- Nb6GaGe [Pm-3, cubic]: MS-PBEl cell volume per atom 17 Å3/atom
- Ru2Si [Pnma, orthorhombic], ruthenium-site palladium (site 2 of 2), substituted fraction x = 1/16: r²SCAN a 5.300 angstrom, cell parameter along the b axis 3.990 angstrom, unit-cell parameter c 7.402 angstrom, average distance from the dopant site to its 13 nearest neighbors 2.714 angstrom, relative change in volume per atom 0.460 %